Computed values

Ni3AuSi6 (R-3m, #166), r²SCAN geometry by HSE06 + Boltzmann transport with a constant relaxation time (remark: the same calculation in r2SCAN missed its lab check on Hall coefficients for a constant mean free path; so anisotropic that a polycrystal's value can lie far from the mean) → ordinary low-field Hall coefficient R_H for B ∥ a at 295 K (negative for electrons) 3.29 ×10⁻¹⁰ m³/C, ordinary Hall coefficient R_0 in the low-field limit (T = 295 K, H ∥ c, negative for electrons) 2.17 ×10⁻¹⁰ m³/C, ordinary R_H at 295 K (low-field limit, directional average, negative if electron-like) 2.92 ×10⁻¹⁰ m³/C
a-InGaO (In:Ga = 1:1), O atom (bonded to 1 In and 2 Ga; to 1 In and 3 Ga without the defect; 2.02 Å from the defect) at an O vacancy (charge +2; the missing O was bonded to 1 In and 2 Ga; nearest metals Ga at 1.9 Å, In at 2.5 Å, Ga at 2.7 Å, In at 3.4 Å and Ga at 3.5 Å) by r²SCAN (remark: not checked against measurements; a learned potential made the glass; includes a lasting rearrangement of the glass; without the cell's charged background, about 0.2 eV higher per unit of positive charge; with the core hole its sign may differ) → O 1s binding energy shift in the initial-state approximation, relative to the O mean in the pristine film -0.13 eV, defect-induced initial-state shift in the O 1s binding energy of the same atom -0.41 eV